Simulation summary

With DFT-PBEsol, we obtain for chlorine replacing nitrogen in ordered W₀.₅Mo₀.₅N [P6₃/mmc, hexagonal] (1 out of 16) a density of states within about 0.4 eV of the Fermi level of 0.463 states/eV per atom.